Simulation summary

We ran rSCAN on the Sn(Al) defect in AlNb2C MAX phase (x_Sn = 25%) and found that its density of states within about 0.4 eV of the Fermi level is 0.402 states/eV per atom.

When InPdPt (C2/m, no. 12) is calculated with HSE06 (remark: doubtful: it includes the strain energy of another functional's geometry), the formation energy is -0.65 eV per atom.

We ran HSE03 on the Ni7Co4Fe (001) surface (P-1, no. 2) (18.0 Å thick film) (remark: doubtful: it includes the strain energy of another functional's geometry) and found that its surface energy is 1.61 J/m².

We ran SCAN+rVV10 on the neutral V(Pd) defect (next to 8 Pd and 4 Y) in Pd6YCa (P4/mmm, no. 123) (32 atoms per supercell) and found that its density of states within about 0.4 eV of the Fermi level is 0.652 states/eV per atom.

We ran TM on SnMn4O8 (C2/m, no. 12) (remark: not the ground state) and found that its largest spin moment on one atom is 3.686 μB.

We ran HSE06 on the NbBiBa2O6 (010) surface (C2/m, no. 12) (9.0 Å thick film) and found that its ionization potential is 4.75 eV.

When the neutral V(W) defect in WTiB2 (Amm2, no. 38) (28 atoms per supercell) is calculated with PBEsol, the density of states within about 0.4 eV of the Fermi level is 0.291 states/eV per atom.

When the neutral Va(N) defect (next to 1 S and 1 V) in VS2N3Cl2 (P-1, no. 2) (32 atoms per supercell) is calculated with LDA (remark: doubtful), the calculated widest gap near the Fermi level is 0.461 eV.